compound & symmetry & case & theory & electron effective mass [electron masses] \\
\hline
AlSe & R3m & - & r²SCAN, without spin-orbit coupling, over all directions & 0.55 \\
Rb2SnO2S & Cmcm & - & r²SCAN+rVV10, without spin-orbit coupling, over all directions & 0.39 \\
CaAs2O6 & P-31m & - & r²SCAN+rVV10 & 0.49 \\
HgCd5O6 & C2/m & - & HSE06 with spin-orbit coupling where it matters, over all directions & 0.15 \\
BiNb3O9 & P21/m & carriers: electrons & HSE06 with spin-orbit coupling where it matters, over all directions & 1.09 \\
Cu3PS4 & Pmn21 & - & r²SCAN & 0.78 \\
PbGa2O5 & Cmcm & - & r²SCAN & 0.24 \\
Sr4In6O13 & Iba2 & - & HSE06 with spin-orbit coupling where it matters, over all directions & 0.35 \\
GaSiO3 & C2/c & - & r²SCAN+rVV10 & 1.84 \\
rocksaline MgMoN2 & - & - & r²SCAN, without spin-orbit coupling, over all directions & 0.64 \\
Mg5CdS6 & P31m & - & r²SCAN, without spin-orbit coupling, over all directions & 0.29 \\
NaCu2NbS4 & Ama2 & - & r²SCAN, without spin-orbit coupling, over all directions & 1.91 \\
Sr3Ga2O6 & P21/c & carriers: electrons & HSE06 with spin-orbit coupling where it matters, over all directions & 0.44 \\
KBiP2S6 & P21 & - & r²SCAN, without spin-orbit coupling, over all directions & 4.96 \\
Ba3GeO5 & I4/mcm & - & r²SCAN, without spin-orbit coupling, over all directions & 0.47 \\
ilmenite-type MgTiO3 & - & - & r²SCAN & 5.28 \\
Ba3SrSn2O6 & P-3m1 & - & HSE06 with spin-orbit coupling where it matters, over all directions & 0.62 \\
ZnGa3ON3 & P1 & - & HSE06 with spin-orbit coupling where it matters, over all directions & 0.22 \\
Ga2Si2O7 & C2/c & carriers: electrons & HSE06 with spin-orbit coupling where it matters, over all directions & 0.41 \\
Mg2AlSbN4 & Pmn21 & - & r²SCAN & 0.26 \\
Ba3Bi2O8 & R-3m & - & HSE06 with spin-orbit coupling where it matters, over all directions & 0.41 \\
ZnTiNb2O8 & P2 & - & r²SCAN+rVV10, without spin-orbit coupling, over all directions & 3.51 \\
Ag2SiF6 & C2/m & - & r²SCAN+rVV10 & 0.55 \\
MgHf2O5 & Cmcm & - & HSE06 with spin-orbit coupling where it matters, over all directions & 0.50 \\